formula, symmetry, system, theory, density of states within about 0.2 eV of the Fermi level [states/eV per atom], mean Fermi velocity [10⁵ m/s], Drude plasma energy (mean over directions) [eV], Drude plasma energy (in the basal plane) [eV], Drude plasma energy (along c) [eV], "resistivity times mean free path, ρλ (mean over directions) [10⁻¹⁶ Ω m²]"
tetragonal AlNi2, #139, on the lattice of Pt2Al, PBEsol, 0.749, 3.647, 4.912, 4.826, 5.079, 9.454